Ba3NBi [Pm-3m], C_N, with 25% carbon by DFT (PBEsol) -> a-axis length 5.512 Å, doped-site bond distance d_avg, averaged over the 6 nearest neighbours 2.799 Å, atomic volume change ΔΩ/Ω_0 1.023 %
huntite-type YFe3B4O12 [R32], Co substituting for Fe, 1 in 6 by DFT (PBE) (remark: not the ground state) -> a-axis length 9.600 Å, lattice parameter c 7.601 Å, doped-site bond distance d_avg, averaged over the 6 nearest neighbours 1.943 Å, atomic volume change ΔΩ/Ω_0 -1.742 %